outward diffusion of C at the Si/Ti-terminated C54-TiSi2(131) surface (axes a < b < c, 1.4 C atoms/nm², from its most stable site 2.15 to 4.3 Å deep to that up to 2.15 Å deep) was studied in rev-vdW-DF2 + harmonic transition-state theory (remark: not checked against measurements), where its log10 k (k in s⁻¹) at 200 °C equals 6.5, its log10 k (k in s⁻¹) at 300 °C equals 7.6 and its log10 k (k in s⁻¹) at 400 °C equals 8.5. Within RPBE + harmonic transition-state theory on rescaled rev-vdW-DF2 geometries and vibrations, near-surface diffusion of S away from the bulk in Al/Rh-terminated RhAl(110) (1.3 S·nm⁻², most stable 2.15–4.3 Å subsurface site → most stable surface site) (remark: not checked against measurements; metastable, as a structure with a displaced host atom lies lower; the saddle leads to a state with a displaced host atom) is found to have a log10 k (k in s⁻¹) at 200 °C of 11.8, a log10 k (k in s⁻¹) at 300 °C of 12.1 and a log10 k (k in s⁻¹) at 400 °C of 12.2. N out-diffusion at the (111) face of ferromagnetic nickel (2.1 N atoms/nm², from the lowest-energy site at a depth of 2.15–4.3 Å to the lowest-energy site within 2.15 Å below the surface) was studied in RPBE + harmonic transition-state theory on rescaled rev-vdW-DF2 geometries and vibrations (remark: the same calculation in rev-vdW-DF2 missed its lab check), where its log10 k (k in s⁻¹) at 200 °C equals -3.0, its log10 k (k in s⁻¹) at 300 °C equals -0.2 and its log10 k (k in s⁻¹) at 400 °C equals 1.8. outward diffusion of O at the Ru(10-11) surface (the most weakly bound atom of an adsorbed layer of 15.1 O atoms/nm² (10 per cell), with the others left on the surface, from its most stable site 2.15 to 4.3 Å deep to that up to 2.15 Å deep) was studied in r2SCAN+rVV10 + harmonic transition-state theory on rescaled rev-vdW-DF2 geometries and vibrations (remark: not checked against measurements), where its log10 k (k in s⁻¹) at 200 °C equals 2.7, its log10 k (k in s⁻¹) at 300 °C equals 4.5 and its log10 k (k in s⁻¹) at 400 °C equals 5.8. fluorine ingress at the (110) face of niobium (fluorine coverage 1.6 nm⁻², from the most favorable site on the surface to the most favorable one at most 2.15 Å beneath it) was studied in BEEF-vdW + harmonic transition-state theory on rescaled rev-vdW-DF2 geometries and vibrations (remark: not checked against measurements), where its log10 k (k in s⁻¹) at 200 °C equals -30.5, its log10 k (k in s⁻¹) at 300 °C equals -23.1 and its log10 k (k in s⁻¹) at 400 °C equals -17.8. Within BEEF-vdW + harmonic transition-state theory on rescaled rev-vdW-DF2 geometries and vibrations, inward diffusion of H at the Cu(100) surface (the most weakly bound atom of an adsorbed layer of 15.4 H atoms/nm² (9 per cell), with the others left on the surface, from its most stable site up to 2.15 Å deep to that 2.15 to 4.3 Å deep, no tunneling) (remark: not checked against measurements; a host atom moved far off its site; metastable, as a structure with another adatom moved lies lower; the saddle leads to a state with another adatom moved) is found to have a log10 k (k in s⁻¹) at 200 °C of 4.9, a log10 k (k in s⁻¹) at 300 °C of 6.3 and a log10 k (k in s⁻¹) at 400 °C of 7.2. The reaction Ge-Se + HF → Ge-F + H-Se of one molecule with one Ge-Se bond in GeSe (amorphous) (one representative site, d(Ge–Se) = 2.4 Å, ∠Ge–Se–Ge = 98°, attacked Ge bound to 4 Se, leaving Se to 2 Ge) was studied in transition-state theory on r2SCAN+rVV10 (remark: not checked against measurements; a learned potential made the glass; may be several orders of magnitude too high; the highest of 2 saddles; no tunnelling or back reaction), where its log10(k/s⁻¹) at 25 °C, with the molecule already next to the bond equals -8.7 and its log10 of the number of reactions per bond per second at 25 °C when equilibrated with the gas at 1 bar equals -11.6. Within RPBE + harmonic transition-state theory on rescaled rev-vdW-DF2 geometries and vibrations, outward H diffusion at the Si-terminated h-MoSi2(10-11) surface (1.4 H atoms/nm², from the most stable subsurface site within 2.15 Å of the surface to the most stable surface site, tunneling neglected) (remark: not checked against measurements; almost no barrier, so only a formal rate) is found to have a log10 k (k in s⁻¹) at 200 °C of 13.0, a log10 k (k in s⁻¹) at 300 °C of 13.1 and a log10 k (k in s⁻¹) at 400 °C of 13.1.